DFT results

DFT (r2SCAN) run on Mg grain-boundary diffusion in fcc Al along the Σ5 (210)[001] symmetric tilt boundary (remark: this method missed its lab check) finished: Mg–V pair migration energy along [001] (Al sites) = 0.92 eV, Mg–V pair migration energy along [1-20] (Al sites) = 1.05 eV, Em(Mg_i) along [001], interstitial or interstitialcy = 1.13 eV, Em(Mg_i) along [1-20], interstitial or interstitialcy = 1.38 eV